LaMn4Si2 (Cmmm, #65) / r²SCAN / density: 5.54 g/cm³ / energy above competing phases: 41 meV/atom / cohesive energy: 4.15 eV/atom / states at Fermi level: 0.53 per eV per atom
In8Nd4Ni7 (Cmmm, #65) / r²SCAN / density: 8.35 g/cm³ / energy above competing phases: 4 meV/atom / states at Fermi level: 0.50 per eV per atom
O5Sc6 (C2/m, #12) / r²SCAN+rVV10 / density: 4.40 g/cm³ / energy above competing phases: 56 meV/atom / cohesive energy: 6.51 eV/atom / states at Fermi level: 0.47 per eV per atom
LiNbO3-type GeO3Zn (R3c, #161) / r²SCAN / density: 6.52 g/cm³ / energy above competing phases: 81 meV/atom / cohesive energy: 4.47 eV/atom
Al8Mg3Rb (P3m1, #156) / r²SCAN / density: 2.14 g/cm³ / energy above competing phases: 83 meV/atom / cohesive energy: 2.81 eV/atom / states at Fermi level: 0.35 per eV per atom
Bi2CaZn (P4/nmm, #129) / r²SCAN+rVV10 / density: 8.03 g/cm³ / cohesive energy: 2.71 eV/atom / states at Fermi level: 0.17 per eV per atom
Bi8CrGa15P8 (C2, #5) / r²SCAN+rVV10 / density: 6.27 g/cm³ / energy above competing phases: 109 meV/atom / cohesive energy: 3.23 eV/atom / states at Fermi level: 0.05 per eV per atom
Bi2SSr4 (I4/mmm, #139) / r²SCAN+rVV10 / density: 5.07 g/cm³ / energy above competing phases: 77 meV/atom / cohesive energy: 3.70 eV/atom
GeSbTi (P4/nmm, #129) / r²SCAN / density: 7.13 g/cm³ / energy above competing phases: -3 meV/atom / cohesive energy: 4.15 eV/atom / states at Fermi level: 0.41 per eV per atom
NiTe2V (P-3m1, #164) / r²SCAN+rVV10 / density: 7.24 g/cm³ / energy above competing phases: 106 meV/atom / cohesive energy: 4.00 eV/atom / states at Fermi level: 0.28 per eV per atom
Ag16Ca7Se16Sn (P-3m1, #164) / r²SCANh / density: 6.05 g/cm³ / energy above competing phases: 18 meV/atom
PrCoGe (P4/nmm), no spin / r²SCAN / density: 7.56 g/cm³ / states at Fermi level: 0.778 per eV per atom
BaCa3Zr4O12 (P4/mmm) / r²SCAN / density: 4.78 g/cm³ / energy above competing phases: 149 meV/atom / cohesive energy: 6.70 eV/atom
LaPd2B2C (I4/mmm) / r²SCAN / density: 7.93 g/cm³ / energy above competing phases: 29 meV/atom / cohesive energy: 5.93 eV/atom / states at Fermi level: 0.32 per eV per atom
Ru3IrO8 (Immm) / r²SCAN / density: 8.22 g/cm³ / energy above competing phases: 0 meV/atom / cohesive energy: 5.20 eV/atom / states at Fermi level: 0.39 per eV per atom
ScTe5 (Cmcm, #63) / r²SCAN+rVV10 / density: 5.61 g/cm³ / energy above competing phases: 60 meV/atom / cohesive energy: 3.30 eV/atom / states at Fermi level: 0.26 per eV per atom
Na3O6SbZn2 (C2/m, #12) / r²SCAN / density: 5.21 g/cm³ / energy above competing phases: -14 meV/atom / cohesive energy: 3.93 eV/atom
Ge16LiNb8Ti16 (P4/m, #83), nonmagnetic calculation / r²SCAN / density: 6.75 g/cm³ / cohesive energy: 5.25 eV/atom / states at Fermi level: 0.464 per eV per atom
Sc2NS (P63/mmc) / r²SCAN / density: 3.93 g/cm³ / energy above competing phases: 36 meV/atom / cohesive energy: 6.07 eV/atom / states at Fermi level: 0.42 per eV per atom
LaPt2Si2 (P4/nmm, #129) / r²SCAN+rVV10 / density: 10.72 g/cm³ / energy above competing phases: -83 meV/atom / cohesive energy: 6.41 eV/atom / states at Fermi level: 0.49 per eV per atom
Hf2S (P6_3/mmc, #194) / r²SCAN / density: 11.11 g/cm³ / energy above competing phases: -44 meV/atom / cohesive energy: 6.40 eV/atom / states at Fermi level: 0.37 per eV per atom [measured: density = 11 g/cm³ (x-ray)]
Fe5B6 (Cmmm) / r²SCAN / density: 6.62 g/cm³ / energy above competing phases: 53 meV/atom / cohesive energy: 5.67 eV/atom / states at Fermi level: 0.47 per eV per atom
Y3C (R-3m) / r²SCAN+D4 / density: 4.48 g/cm³ / energy above competing phases: 55 meV/atom / states at Fermi level: 0.55 per eV per atom
Ca2HfO4 (Pbca, #61) / r²SCAN+rVV10 / density: 5.61 g/cm³ / energy above competing phases: 45 meV/atom / cohesive energy: 6.76 eV/atom